Calculated properties

HfO2 (space group P42/nmc)
functional: r²SCAN
energy difference ΔE with respect to the fluorite structure: -33.41 meV/atom

AmO2 (space group I41/amd, #141)
functional: WC
remark: doubtful: it includes the strain energy of another functional's geometry
energy difference ΔE with respect to the fluorite structure: 170.3 meV/atom

O2V (space group I41/amd, #141)
functional: RPA@r²SCAN
energy difference ΔE with respect to the fluorite structure: -217.2 meV/atom